DFT results

crystal  case  method  remark  out-of-plane polar cation–anion displacement in cation layer 1 [Å]  out-of-plane polar cation–anion displacement in cation layer 2 [Å]  out-of-plane polar cation–anion displacement in cation layer 3 [Å]  out-of-plane polar cation–anion displacement in cation layer 4 [Å]  out-of-plane polar cation–anion displacement in cation layer 5 [Å]  out-of-plane polar cation–anion displacement in cation layer 6 [Å]
a shorted capacitor of polar (Pca21) Hf0.5Zr0.5O2 (111) between Ru(0001) electrodes  6 cation planes thick, ordered alloy, hcp Ru strained to fit the film, abrupt single-domain model, polarization counted from cubic fluorite, with 1/2 H added for each outermost cation at its top interface, polarized away from the top interface, planes counted from the interface that the polarization points away from  r2SCAN+rVV10  not checked against measurements  0.18  0.19  0.18  0.18  0.17  0.22
tetragonal PbTiO3(001) thin film (space group P4mm) with platinum (001) top and bottom electrodes shorted together  17 cation planes thick, ending in TiO2, fcc Pt strained to fit the film, abrupt single-domain model, with Zr in place of all the outermost cations at its top interface, polarized toward the top interface, planes counted from the interface that the polarization points away from  r2SCAN+rVV10  not checked against measurements  0.33  0.53  0.38  0.54  0.38  0.54
a shorted capacitor of tetragonal (P4mm) BaTiO3 (001) between Pt(001) electrodes  21 cation planes thick, ending in BaO, fcc Pt strained to fit the film, abrupt single-domain model, planes counted from the interface that the polarization points away from  r2SCAN+rVV10  not checked against measurements  0.35  0.13  0.16  0.16  0.15  0.16
tetragonal PbTiO3(001) thin film (space group P4mm) with vanadium (001) top and bottom electrodes shorted together  16 cation planes thick, ending in TiO2 below and PbO above, bcc V strained to fit the film, abrupt single-domain model, polarized toward the top interface, planes counted from the interface that the polarization points away from  r2SCAN+rVV10  not checked against measurements; the electrode is strained by up to 7.9%  0.44  0.54  0.37  0.53  0.37  0.52
short-circuited thin-film capacitor of (001)-oriented P4mm BaTiO3 contacted by the RuO2 planes of two SrRuO3(001) electrodes  17 cation planes thick, ending in BaO, cubic perovskite SrRuO3 strained to fit the film, abrupt single-domain model, with Pb in place of all the outermost cations at its top interface, polarized away from the top interface, planes counted from the interface that the polarization points away from  r2SCAN+rVV10  not checked against measurements  0.11  0.07  0.10  0.10  0.08  0.10
a shorted capacitor of wurtzite Al0.67Sc0.33N (0001) between Al(111) electrodes  8 cation planes thick, ordered alloy with zigzag chains of the rarer cation, fcc Al strained to fit the film, abrupt single-domain model, with 2/3 N added for each outermost cation at its top interface, polarized away from the top interface, planes counted from the interface that the polarization points away from  r2SCAN+rVV10  not checked against measurements; an electrode reconstructed  0.51  0.51  0.51  0.51  0.51  0.50